First-principles data

Crystal, Space group, Case, Functional, Remark, Lowest optical phonon at the zone centre (negative if imaginary) [cm⁻¹]
tetragonal thallium monoselenide, -, -, PET-OMAD-S (machine-learned potential), -, 17.29
AgCuCl2, P3m1, -, PBEsol, -, 21.97
B4N3P, Pmm2, -, GFN1-xTB (tight binding), -, -318.8
AlBNP, P3m1, +1% (0001) biaxial strain, PBE, -, 182.8
HfTi2MoN4, P3m1, -, PET-MAD-S 1.6 (machine-learned potential), -, 115.3
InGaSeTe, P-6m2, -, r2SCAN+rVV10, -, 24.21
MgCoO2, Pmn21, -, rigid-ion Morse (force field), not the ground state, 106.2
C5SnN8, I-4, -, PET-OMat-S (machine-learned potential), -, 143.8